Simulation summary

Na2MnBr2Cl2 (Pmm2) by r2SCANh => net moment 0.7 μB per atom
BeCdSe2 (Pmc21, #26), (010) surface, 7.0 Å film by HSE06 hybrid DFT => ionization potential 6.0 eV
MoAs2 (Cmc21), (010) surface, 11.7 Å film by HSE06 hybrid DFT (remark: doubtful: it includes the strain energy of another functional's geometry) => surface energy 1.2 J/m²
YScSe2O6F2 (Pm, #6) by EV93 (remark: doubtful) => hole mass (harmonic mean over directions) 2.191 m_e